Formula; Symmetry; Theory; Formation enthalpy [eV atom⁻¹]
Li1 Pd3 Pt6; Pm, no. 6; GGA-PBEsol; -0.2